Calculated properties

The reaction N-H* + MgCp2 → N-Mg(C5H5)* + CpH (first ligand exchange) on Si(100)-(2×1), with one NH2 and one H on each dimer, and every NH2 on the same side of the row (1.18 nm² cell) was studied in rev-vdW-DF2//r2SCAN+rVV10 (remark: not checked against measurements; a ligand has slipped in that state), where its energy of adsorption of the unreacted species (exothermic taken as negative) equals -0.93 eV.
The etch step (*O)3SnF + H2O(g) → (*O)2SnF(OH)···*OH (H2O adding across the Sn-O back bond; Sn in place of the reacting Si atom) on hydroxylated (101) face of α-cristobalite (SiO2) bearing 4.9 Q³ silanols per nm² (in-plane cell area of 1.63 nm²) was studied in HSE06-D3(BJ)//r2SCAN+rVV10 (remark: not checked against measurements), where its adsorption energy of the pre-reaction complex (negative if exothermic) equals -0.87 eV, its energy of reaction (infinitely separated reactants to product) equals -0.56 eV and its reaction energy at the most favourable site found (product relative to separated reactants) equals -0.62 eV.